rhombohedral gallium telluride (Ga7Te10) (space group R32, no. 155), substitutional P on the Te site by the study of a defect in DD-RSH-CAM (with r²SCAN+rVV10's lattice and size correction) → DD-RSH-CAM donor ionization energy 1.26 eV, defect acceptor level above the VBM (DD-RSH-CAM) 0.49 eV, DD-RSH-CAM depth of the defect's deepest level from the nearer band edge 0.49 eV